Simulation summary

When the etch step (*C)3Si• + IF5(g) → (*C)3SiF + IF4(g) (the dangling bond taking F from IF5) on H-terminated 4H-SiC(0001) (one H per surface Si atom) (simulation box with 0.98 nm² in-plane area) is calculated with r²SCAN+rVV10 (remark: on the hexagonally stacked one of this polytype's two terraces), the vacuum-referenced highest occupied eigenvalue of the slab prior to the step is -5.37 eV, the E_LUMO (slab, before reaction, vs. vacuum) is -3.63 eV, the highest occupied eigenvalue of the reacted slab, referenced to the vacuum level, with no gas-phase products present is -6.31 eV and the lowest unoccupied orbital energy ε_LUMO of the slab relative to E_vac (post-step, any volatile product removed) is -3.49 eV. We ran r²SCAN+rVV10 on the etch step F2(g) → F (on 1 Ge) + F (on 1 O) (F2 breaking its F-F bond) on bare GeO2 rutile (110) (simulation box with 1.07 nm² in-plane area) (remark: sensitive to the slab's thickness) and found that its vacuum-referenced highest occupied eigenvalue of the slab prior to the step is -8.28 eV, its E_LUMO (slab, before reaction, vs. vacuum) is -6.02 eV and its change in the slab's outward dipole per simulation cell from the unreacted surface to the products before desorption is -0.12 e Å. We ran r²SCAN+rVV10 on the etch step (*Si)Si(OH)3 + H2O(g) + H2O(g) → *SiH + H2O(g) + Si(OH)4(g) (H2O breaking the last Si-Si back bond, with a second H2O as the proton's relay; once the site has reacted with 2 H2O) on H-terminated Si(110) (one H per surface Si atom) (simulation box with 1.25 nm² in-plane area) (remark: its k-points omit Γ, so the gap may be too wide) and found that its vacuum-referenced highest occupied eigenvalue of the slab prior to the step is -5.21 eV and its E_LUMO (slab, before reaction, vs. vacuum) is -3.14 eV. We ran r²SCAN+rVV10 on the etch step *Al + *OH + HCl(g) + H2O(g) → *Al-Cl + H2O(g) + H2O(g) (HCl turning OH into H2O, with H2O as the proton's relay) on slab of AlN(10-10) with one OH adsorbed at each top-layer Al site and one H at each top-layer N site (simulation box with 0.93 nm² in-plane area) (remark: the surface is metastable, as it has a lower form) and found that its vacuum-referenced highest occupied eigenvalue of the slab prior to the step is -6.95 eV, its E_LUMO (slab, before reaction, vs. vacuum) is -1.85 eV, its highest occupied eigenvalue of the reacted slab, referenced to the vacuum level, with no gas-phase products present is -7.27 eV and its lowest unoccupied orbital energy ε_LUMO of the slab relative to E_vac (post-step, any volatile product removed) is -2.15 eV. We ran r²SCAN+rVV10 on the reaction O-Si(OEt)3* + OH → O-Si(OEt)2(OCHMe)* + H2O (hydrogen abstraction by a radical; following O-H* + Si(OEt)4 → O-Si(OEt)3* + EtOH; the grafted Si is bonded to one O of the surface) on α-cristobalite SiO2(101) with a single-silanol density of 4.9 nm⁻² (simulation box cross-sectional area: 1.63 nm2) and found that its position of the slab's highest filled level on the vacuum scale prior to the reaction step is -7.14 eV, its pre-reaction slab LUMO (vs. vacuum) is -1.09 eV, its E_HOMO (slab, vs. vacuum, after reaction, any gas product removed) is -4.24 eV and its lowest unoccupied eigenvalue of the final-state slab (E_vac = 0, any gas-phase product removed) is -1.34 eV. When the reaction N-H* + AlH3(NMe3) → N-AlH2(NMe3)* + H2 (first ligand exchange) on (0001) face of β-Si3N4 bearing 6.0 NH2 and 6.0 NH per 100 Å² (simulation box cross-sectional area: 1.50 nm2) is calculated with r²SCAN+rVV10, the E_HOMO (slab, vs. vacuum, after reaction, any gas product removed) is -4.01 eV, the lowest unoccupied eigenvalue of the final-state slab (E_vac = 0, any gas-phase product removed) is -0.45 eV and the post-step minus pre-step surface dipole moment per cell (outward positive, any released gas excluded) is 0.19 e Å. When the reaction NH2* + MeOH → OMe* + NH3 (surface group's replacement) on GaN(10-10), with one NH2 on each top Ga and one H on each top N (0.99 nm² cell) is calculated with r²SCAN+rVV10, the position of the slab's highest filled level on the vacuum scale prior to the reaction step is -5.08 eV, the pre-reaction slab LUMO (vs. vacuum) is -2.52 eV and the transition-state shift in the cell's outward dipole with respect to the surface before the reaction step is 0.07 e Å. When the reaction O-AlMe(OiPr)* + H2O → O-Al(OH)(OiPr)* + CH4 (co-reactant's ligand exchange; following O-H* + AlMe2(OiPr) → O-AlMe(OiPr)* + CH4; the grafted Al is bonded to two O and one OH of the surface) on hydroxylated monoclinic HfO2(001), with 7.6 bridging OH per nm² (1.06 nm² cell) is calculated with r²SCAN+rVV10, the position of the slab's highest filled level on the vacuum scale prior to the reaction step is -6.45 eV, the pre-reaction slab LUMO (vs. vacuum) is -2.20 eV, the E_HOMO (slab, vs. vacuum, after reaction, any gas product removed) is -6.74 eV and the lowest unoccupied eigenvalue of the final-state slab (E_vac = 0, any gas-phase product removed) is -2.13 eV. When the reaction O-H* + SiF4 → O-SiF3* + HF (first ligand exchange) on hydroxylated α-Al2O3(0001) (15.3 bridging OH nm⁻²) (simulation box cross-sectional area: 1.37 nm2) is calculated with r²SCAN+rVV10, the position of the slab's highest filled level on the vacuum scale prior to the reaction step is -5.57 eV, the pre-reaction slab LUMO (vs. vacuum) is -0.60 eV, the E_HOMO (slab, vs. vacuum, after reaction, any gas product removed) is -6.25 eV and the lowest unoccupied eigenvalue of the final-state slab (E_vac = 0, any gas-phase product removed) is -0.92 eV. We ran r²SCAN+rVV10 on the etch step (*Ge)(*GeH)2GeH + H2(g) → (*GeH)2GeH2 + *GeH (H2 breaking the Ge-Ge back bond) on H-terminated Ge(110) (one H per surface Ge atom) (simulation box with 1.36 nm² in-plane area) (remark: its k-points omit Γ, so the gap may be too wide) and found that its vacuum-referenced highest occupied eigenvalue of the slab prior to the step is -4.97 eV and its E_LUMO (slab, before reaction, vs. vacuum) is -2.84 eV. We ran r²SCAN+rVV10 on the etch step HF(g) → F (on 3 Zn) + H (on 1 O), with the surface's O-Zn parted (HF splitting its H-F bond, starting over Zn and O) on wurtzite ZnO(10-10) fluorinated to 11.9 F nm⁻² (simulation box with 1.34 nm² in-plane area) (remark: the surface is metastable, as it has a lower form) and found that its vacuum-referenced highest occupied eigenvalue of the slab prior to the step is -7.96 eV, its E_LUMO (slab, before reaction, vs. vacuum) is -6.21 eV and its change in the slab's outward dipole per simulation cell from the unreacted surface to the products before desorption is 0.31 e Å.